DFT results

| Formula | Space group | Case | Functional | Remark | Result | experiment |
|---|---|---|---|---|---|---|
| Nb2Ir2GaBi | I-42d | - | HSE06 hybrid DFT | doubtful | hole effective mass mh* harmonically averaged over directions 0.527 m₀ | - |
| AuPt₂Ba₆ | P3̄1m | (101̄0) facet, 6.8 Å film | HSE06 hybrid DFT | doubtful: it includes the strain energy of another functional's geometry | specific surface energy 0.5 J m-2 | - |
| In₃AgRh₂La₃ | P6̄2m | (101̄0) facet, 19.6 Å film | r2SCAN meta-GGA | - | nearest-neighbor distance averaged over all atoms 2.900 Å; slab thickness d between the centres of the outermost atoms 18.60 Å; minimum atomic pair distance r_min 2.725 Å | - |
| BaSrTl2I6 | R3 | neutral Ba-on-Tl antisite (site 2 of 2), 30-atom cell, from the pure elements | r2SCAN meta-GGA | - | defect formation enthalpy ΔHf -1.3 eV | - |
| LaRhNiP2 | P4/nmm | - | r2SCAN meta-GGA | - | unit-cell parameter a 4.111 Å; cell length c 9.494 Å; crystal density 7.504 g/cc; nearest-neighbor distance averaged over all atoms 2.498 Å; minimum atomic pair distance r_min 2.296 Å | - |
| AgMgF₄ | P2₁/c | (001) facet, 10.8 Å film | HSE06 hybrid DFT | - | calculated bandgap 0.0 eV | - |
| Fe₄Ge | I4/m | - | DFT (PBEsol) | - | single-crystal elastic constant C13 175.4 GPa; single-crystal elastic constant C33 246.3 GPa; single-crystal elastic constant C44 136.2 GPa; largest local magnetic moment (spin contribution) 2.104 μ_B; polycrystalline Poisson's ratio ν (Hill average) 0.324; isotropic aggregate VP 5.949 km/s | - |
| AlNbHf₂ | Cmcm | (010) facet, 14.8 Å film | HSEsol | - | work function φ 3.9 eV | - |
| Sn₅Ge₈Si | Cm | - | r2SCAN meta-GGA | - | mean density of states in a window of roughly ±0.4 eV centred on EF 0.059 states/eV per atom | - |
| ZnAgPtSc | F4̄3m | (110) facet, 6.8 Å film | MACE-MPA-0 (machine-learned potential) | - | specific surface energy 1.0 J m-2 | - |
| Mo₃V₈Ti | P3m1 | W incorporated on the Mo sublattice (next to 3 Mo, 1 Ti and 12 V), 1 in 9 | r2SCAN meta-GGA | - | unit-cell parameter a 4.970 Å; cell length c 7.990 Å; doped-site bond distance d_avg, averaged over the 16 nearest neighbours 2.919 Å; ΔV/V (per-atom volumes) -0.041 % | - |
| Ca2MgPt2 | - | (100) film, about 9 Å thick | HISS | doubtful | mean density of states in a window of roughly ±0.2 eV centred on EF 0.347 states/eV per atom | - |
| Cu₂CaGe | P6₃/mmc | neutral interstitial B, 32-atom cell, from the pure elements | PET-OMat-S (machine-learned potential) | - | defect formation enthalpy ΔHf 1.4 eV | - |
| MgPt5Zn4 | P4/mmm | (101) surface, 8.5 Å film | DFT (PBEsol) | - | mean density of states in a window of roughly ±0.2 eV centred on EF 0.321 states/eV per atom | - |
| Sc₃Se₂S | Immm | (100) facet, 3.7 Å film | DFT (PBEsol) | - | work function φ 3.3 eV | - |
| CuNiLa₂Ge₂ | P6̄m2 | - | SevenNet-l3i5 (machine-learned potential) | - | lowest zone-center optical phonon frequency (negative if imaginary) 54.91 cm-1 | - |
| AgPd₂Y₅ | Fmmm | neutral vacancy on the Ag sublattice, 32-atom cell | HSE06 hybrid DFT | - | mean density of states in a window of roughly ±0.4 eV centred on EF 0.835 states/eV per atom | - |
| PtTl₂Cl₄Br₂ | I4/mmm | (101) facet, 22.8 Å film | r2SCAN meta-GGA | - | specific surface energy 0.1 J m-2 | - |
| β-GaAgO₂ | - | (100) facet, 10.9 Å film | HSE06 hybrid DFT | - | calculated bandgap 1.5 eV | bulk GaAgO2 (β, cristobalite structure, Pna21): band gap = 2.18 eV |
| ZnCd₂S₃ | Cm | neutral vacancy on the Zn sublattice (site 2 of 2), 36-atom cell, from the pure elements | r²SCAN+D3(BJ) | - | defect formation enthalpy ΔHf 4.6 eV | - |
| RhMnSrGe₂ | I4̄m2 | - | SevenNet-l3i5 (machine-learned potential) | - | compression modulus 54 GPa | - |
| Cr₂FeSe₄ | C2/m | (110) facet, 6.8 Å film | HSE06 hybrid DFT | doubtful: the run may have ended in a false, metastable or unconverged electronic or spin state | magnetic moment per atom 1.1 Bohr magnetons per atom | - |
| Ge₅Si | P1̄ | Al incorporated on the Ge sublattice (site 5 of 5), 1 in 20 | HSE06 hybrid DFT | - | calculated largest gap near EF 0.600 eV; calculated gap between the highest occupied and lowest unoccupied levels 0.000 eV | - |
| InPd₂ | Pnma | (010) facet, 6.3 Å film | DFT (PBEsol) | - | mean density of states in a window of roughly ±0.2 eV centred on EF 0.479 states/eV per atom | - |